Computed values

compound, functional, remark, result
bimolecular gas-phase exchange ReF₆ + TiCl₄ → ReClF₅ + TiCl₃F, CCSD(T)//ωB97X-D3(BJ), not checked against measurements; strong spin-orbit coupling is left out, heat of reaction ΔH at 298 K -13.7 kJ/mol
"Sn(CH₃)₄ + GeH₂ → Sn(GeH₂CH₃)(CH₃)₃ (insertion, gas phase)", r2SCAN-D4//ωB97X-D3(BJ), -, heat of reaction ΔH at 298 K -217.8 kJ/mol
bimolecular gas-phase exchange NbCl₅ + In(CH₃)₃ → Nb(CH₃)Cl₄ + In(CH₃)₂Cl, PW6B95-D3(BJ)//ωB97X-D3(BJ), not checked against measurements, heat of reaction ΔH at 298 K -43.2 kJ/mol
the gas-phase oxidative addition NbCp(CO)3 + CH3OH → NbH(CH3O)Cp(CO)3, r2SCAN-D4//ωB97X-D3(BJ), the same calculation in ωB97M-V missed its lab check on transition metals' reaction enthalpies, heat of reaction ΔH at 298 K -70.9 kJ/mol
gas-phase MoO₂I₂ + (CH₃)₂NNH₂ ⟶ MoO₂(CH₃N(CH₃)NH)I + HI, ωB97M-V//ωB97X-D3(BJ), this method missed its lab check on transition metals' reaction enthalpies, "heat of reaction ΔH at 298 K -14.0 kJ/mol; ΔG_rxn (100 °C, 1 bar) -1.8 kJ/mol; ΔG_rxn (200 °C, 1 bar) 1.4 kJ/mol; ΔG_rxn (300 °C, 1 bar) 4.3 kJ/mol; ΔG_rxn (400 °C, 1 bar) 7.2 kJ/mol"
the gas-phase ligand exchange Ti(CH3)2Cp2 + Zn(C2H5)2 → Ti(C2H5)(CH3)Cp2 + Zn(C2H5)(CH3), PW6B95-D3(BJ)//ωB97X-D3(BJ), not checked against measurements, heat of reaction ΔH at 298 K -8.9 kJ/mol
gas-phase oxidative addition of PH₃ to W(CO)₅ to form WH(PH₂)(CO)₅, PBE0-D3(BJ)//ωB97X-D3(BJ), "the same calculation in ωB97M-V missed its lab check on transition metals' reaction enthalpies; a species has a lower, rearranged form", heat of reaction ΔH at 298 K -45.7 kJ/mol
gas-phase protolysis Ti(N(CH3)2)3Cp + HCOOH → Ti(N(CH3)2)3(HCOO) + CpH, PBE0-D3(BJ)//ωB97X-D3(BJ), the same calculation in ωB97M-V missed its lab check on transition metals' reaction enthalpies, heat of reaction ΔH at 298 K -22.9 kJ/mol
MoO₂(OH)Br + H₂O → MoO₂(OH)₂ + HBr (gas-phase protonolysis), PW6B95-D3(BJ)//ωB97X-D3(BJ), the same calculation in ωB97M-V missed its lab check on transition metals' reaction enthalpies, heat of reaction ΔH at 298 K 31.6 kJ/mol
MoO(NH₂)₂Cl₂ + NH₃ → MoO(NH₂)₃Cl + HCl (gas-phase protonolysis), CCSD(T)//ωB97X-D3(BJ), the same calculation in ωB97M-V missed its lab check on transition metals' reaction enthalpies, heat of reaction ΔH at 298 K 35.7 kJ/mol
Ga(CH₃O)₂(CH₃) + CH₃OH → Ga(CH₃O)₃ + CH₄ (gas-phase protonolysis), r2SCAN-D4//ωB97X-D3(BJ), -, heat of reaction ΔH at 298 K -54.8 kJ/mol
the gas-phase protolysis Pt(CH3)F(CO)2 + HF → PtF2(CO)2 + CH4, CCSD(T)//ωB97X-D3(BJ), the same calculation in ωB97M-V missed its lab check on transition metals' reaction enthalpies, heat of reaction ΔH at 298 K 10.4 kJ/mol